DFT results

r²SCAN run on Y2Zr4O11 (Cc) finished: V/N = 12.2 Å3/atom
r²SCAN+DMFT at 600 K with a fixed double counting run on monoclinic intermetallic Fe5Co2Al7 (C2/m), double counting: fixed, bands: r2scan, kelvin: 600 finished: magnetic-ion contribution to the states at the poorer edge of the DMFT gap (0 if there is no gap or a wide band sets it) = 0.00 %